DFT results

Calculations on L21 Co2FeGa (vacancy: Co) with two-component LDA yield a share of the positron within 2 Å of the missing Co of 83 %.